The band of the Hf-O stretch of OH bonded to Hf (mixed with the bend of OH bonded to Hf; the 3rd highest in wavenumber of 3 such; 2 modes per cell) at the reacting site before the step Hf-O-H* + ZnEt2 → Hf-O-ZnEt* + C2H6 (earlier: HfCl4 binds at O-H and loses Cl as HCl, then H2O replaces the grafted group's Cl with OH, releasing HCl (three times)) on (101)-oriented alpha-cristobalite SiO₂ with 4.9 Q3 Si-OH surface sites per nm² (cell area 1.6 nm²) was studied in DFT (PBEsol) (remark: such values missed their lab check in r2SCAN+rVV10), where its harmonic wavenumber (intensity-weighted mean) equals 532 cm-1.